First-principles data

[hybrid DFT (HSE06)] Ga3AlSb2PN in Pm: calculated E_gap = 0.00 eV
[hybrid DFT (HSE06)] B2PN in P-4m2, no. 115 (remark: without LO-TO splitting): highest optical phonon frequency at Γ = 953 1/cm
[PET-OMat-S (machine-learned potential)] CdHg4Se3Te2 in Imm2, no. 44, +1.6% (001) biaxial strain, out-of-plane dimension fixed: ΔE vs. the undeformed cell = 4.065 meV per atom, average in-plane normal stress (+ tensile, − compressive) = 1.203 GPa
[PET-OMAD-S (machine-learned potential)] MgZnCd2S3Se in Cm, no. 8: cell volume per atom = 23.5 Å³/atom
[DFT (r2SCAN)] lanthanum oxybromide in P4/nmm, no. 129 (remark: without LO-TO splitting): highest optical phonon frequency at Γ = 456 1/cm
[EAM (force field)] FeNi7 in Fm-3m, no. 225: B_0 = 171 GPa
[DFT (PBEsol)] YAgSeS in P3m1, no. 156, (1+1) SL: elastic stiffness constant C33 = 104.9 GPa, elastic stiffness constant C44 = 8.34 GPa, highest Gamma-point phonon wavenumber of the calculated cell = 232.5 1/cm, isotropic Poisson ratio (VRH) = 0.377, polycrystalline P-wave velocity = 4.098 km s⁻¹, polycrystalline transverse sound velocity = 1.823 km s⁻¹
[TASK] Pb6HgSe3Te4 in R3m: harmonic mean of the directional hole effective masses = 0.258 m0
[DFT (PBEsol)] Cd2AsCl in I-42d, no. 122: frequency of the lowest Γ-point optical mode (negative values denote imaginary frequencies) = 29.40 1/cm
[MACE-MPA-0 (machine-learned potential)] SiGe9 in I-4m2, no. 119: frequency of the lowest Γ-point optical mode (negative values denote imaginary frequencies) = 66.36 1/cm
[SevenNet-l3i5 (machine-learned potential)] Sr2ThS4 in Cmmm, no. 65: G_H = 19.77 GPa, modulus of elasticity (Hill average) = 49.92 GPa, isotropic Poisson ratio (VRH) = 0.263, polycrystalline P-wave velocity = 3.904 km s⁻¹, polycrystalline transverse sound velocity = 2.215 km s⁻¹, elastic-constant Debye temperature T_D = 232.1 K
[hybrid DFT (HSE06)] Rh2ZnAl in Fm-3m, +1% uniaxial strain along [001]: density of states within about 0.2 eV of the Fermi energy = 0.218 states/eV per atom, avg. Fermi velocity v_F = 10.06 10⁵ m/s, ΔE vs. the undeformed cell = 0.962 meV per atom, σ (uniaxial, tension positive) = 2.316 GPa